According to r2SCAN meta-GGA, cleavage through a sheet of Bi on Si sites in the (100) plane of Si (space group Fd-3m) (1.69 Bi per nm² or 1 per 4 primitive cells of the plane, neutral cell, cut between atomic planes 1.36 Å apart) (remark: not checked against measurements) has a change in relaxed work of separation per Bi atom (bulk-to-surface segregation energy, negative if embrittling) of -2.57 eV, a relaxed (W_sep − W_sep,pure)/W_sep,pure of -23.8 % and a relaxed cleavage energy (sum over both faces) of 2.23 J/m^2.